DFT results

Q: What does r2SCAN+rVV10 give for the band of the bend of OH bonded to Si (mixed with the Si-O stretch of OH bonded to Si; the 2nd highest in wavenumber of 3 such; one mode per cell) at the reacting site before the step O-H* + (O)2Hf(NEtMe)2* → (O)3Hf(NEtMe)* + HNEtMe (earlier: Hf(NEtMe)4 binds at O-H and loses NEtMe as HNEtMe, then the grafted group loses NEtMe as HNEtMe to another O-H) on amorphous SiO2 with a surface OH density of 4.1 nm⁻² (1.5 nm² per periodic cell) (remark: such values missed their lab check in r2SCAN+rVV10; one small patch, and a learned potential made the glass)?
A: The harmonic wavenumber is 1067 cm-1.